Simulation summary

compound, system, method, remark, result
F-covered Si(100)-p(2×1) with all dimers doubly occupied (one F per dimer Si), "surface Si atom (bonded to F and 2 Si, and to Cl of the adsorbate; 1.5 Å below the adsorbate-free surface's top heavy atom; one of 2 alike) beside reacted Cl2 (split into 2 × Cl (on Si)), coverage 0.85 per nm²", HSE06 ΔSCF on r²SCAN+rVV10 geometries, other products may be lower, "Si 2p3/2 BE (vs. E_vac of the adsorbate-free surface, one-point calibration to experiment) 107.70 eV; Si 2p3/2 chemical shift referenced to the substrate's own Si 2p3/2 line 1.98 eV"
a-SiO₂ with CH₃ bonded to surface Si at 4.1 groups/nm², "surface Si atom (bonded to 4 O; 2.2 Å below the adsorbate-free surface's top heavy atom) beside reacted acetylacetone (enol) (turned into C6H11O2 (with CH3 from the slab, on Si)), coverage 0.69 per nm²", r²SCAN ΔSCF on r²SCAN+rVV10 geometries, "its lab check passed, but had no case like this; one small patch, and a learned potential made the glass; other products may be lower", "Si 2p3/2 BE (vs. E_vac of the adsorbate-free surface, one-point calibration to experiment) 107.93 eV; Si 2p3/2 chemical shift referenced to the substrate's own Si 2p3/2 line -0.16 eV; ΔBE_initial(Si 2p3/2) vs. substrate peak -0.25 eV; final-state (screening) contribution to the Si 2p3/2 binding energy shift from the substrate line 0.09 eV"